Calculated properties

Calculations on K2RhS2 in Immm with r2SCAN yield a calculated smallest direct band-gap energy Eg,dir of 0.12 eV.